First-principles data

According to r2SCAN+rVV10, a substitutional zinc impurity at the indium site in In$_{2}$Bi$_{2}$Te$_{5}$ [P-3m1] (1 of 8 replaced) (remark: doubtful: it includes the strain energy of another functional's geometry) has a substitutional energy of 0.10 eV.

According to HSE06, a substitutional iridium impurity at the cobalt site in Nb$_{3}$Co [Pm-3n] (1 of 8 replaced) has a substitutional energy of -2.62 eV.

At the r2SCAN level, a substitutional tin impurity at the tantalum site in monoclinic lanthanum tantalate (1 of 4 replaced) shows a substitutional energy of 7.27 eV.

At the LDA level, a substitutional zirconium impurity at the bismuth site in trirutile MgBi$_{2}$O$_{6}$ (1 of 8 replaced) (remark: doubtful: it includes the strain energy of another functional's geometry) shows a substitutional energy of -5.96 eV.

At the PBEsol level, a substitutional tungsten impurity at the germanium site (site 2 of 3) in CaGe$_{2}$O$_{5}$ [P-1] (1 of 12 replaced) shows a substitutional energy of 0.40 eV.

At the MS-B86bl level, a substitutional gadolinium impurity at the niobium site in 2H-niobium disulfide (1 of 8 replaced) (remark: doubtful: it includes the strain energy of another functional's geometry) shows a substitutional energy of 0.12 eV.

At the vdW-DF2 level, a substitutional arsenic impurity at the nitrogen site (site 5 of 5) in Ga$_{7}$AlN$_{5}$P$_{3}$ [P3m1] (1 of 15 replaced) (remark: doubtful: it includes the strain energy of another functional's geometry) shows a substitutional energy of 1.39 eV.

At the LDA level, a substitutional chlorine impurity at the oxygen site in Bi$_{3}$Se$_{3}$O [P6$_{3}$/m] (1 of 4 replaced) (remark: doubtful: it includes the strain energy of another functional's geometry) shows a substitutional energy of 1.59 eV.